Simulation summary

crystal & space group & method & theoretical band gap [eV] \\
\hline
Rb$_{3}$Y$_{2}$PaS$_{6}$ & No. 12 & HSE06 hybrid DFT & 0.00 \\
GaGeTe$_{3}$ & No. 36 & r2SCAN+rVV10 & 0.00 \\
TiTaB4 & P6/mmm & r2SCAN meta-GGA & 0.00 \\
CsTaV$_{2}$O$_{8}$ & No. 11 & HSE06 hybrid DFT & 4.22 \\
Rb3YAs2S8 & P21 & r2SCAN+rVV10 & 1.71 \\
Rb$_{2}$K$_{2}$O(NO$_{2}$)$_{2}$ & No. 71 & HSE06 hybrid DFT & 1.41 \\
CaNi$_{2}$Al$_{4}$ & No. 62 & r2SCAN meta-GGA & 0.00 \\
K3NpSb2Se6 & C2/m & HSE06 hybrid DFT & 2.00 \\
KCe(SO$_{4}$)$_{2}$ & No. 2 & r2SCAN+U & 2.03 \\
Cs$_{2}$Cr$_{2}$O$_{7}$ & No. 15 & HSE06 hybrid DFT & 4.36 \\
MgTiCu$_{2}$ & No. 225 & r2SCAN meta-GGA & 0.00 \\
Li$_{3}$Mg$_{2}$WO$_{6}$ & No. 12 & HSE06 hybrid DFT & 1.82 \\